DFT results

According to PBEsol, Ti2CuMnO6 [R3, rhombohedral] has a calculated bandgap energy of 0.00 eV. According to HSE06@PBE, ordered Hf0.5Zr0.5O2 [P21/m, monoclinic] (+2% equibiaxial strain in (001)) has a calculated bandgap energy of 6.24 eV. At the PBE level, ordered HgS0.5Se0.5 [P3m1, trigonal] (ε = +2% along [0001], all other strain components zero) shows a calculated bandgap energy of 0.00 eV. According to MS2, GaBNSb [Pmn21, orthorhombic] has a calculated bandgap energy of 0.00 eV.